{"compound": "Mg2AuN", "space_group": "R3m", "method": "WC", "density of states within about 0.2 eV of the Fermi level [states/eV per atom]": 0.153, "mean Fermi velocity [10⁵ m/s]": 6.800}
{"compound": "La4O", "space_group": "Pm-3m", "system": "-2.4% biaxial strain in the (110) plane", "method": "TM", "density of states within about 0.2 eV of the Fermi level [states/eV per atom]": 1.061, "energy relative to the unstrained cell [meV/atom]": 11.97, "mean in-plane stress, positive in tension [GPa]": -2.749}
{"compound": "L21 InCu2Sc", "system": "-2% biaxial strain in the (001) plane", "method": "MS-PBEl", "density of states within about 0.2 eV of the Fermi level [states/eV per atom]": 0.353, "mean Fermi velocity [10⁵ m/s]": 6.192, "energy relative to the unstrained cell [meV/atom]": 6.638, "mean in-plane stress, positive in tension [GPa]": -2.493}
{"compound": "Sc4Au3In", "space_group": "R-3m", "system": "+1% biaxial strain in the (10-10) plane", "method": "r2SCAN+SOC", "density of states within about 0.2 eV of the Fermi level [states/eV per atom]": 0.668, "energy relative to the unstrained cell [meV/atom]": 1.938, "mean in-plane stress, positive in tension [GPa]": 1.497}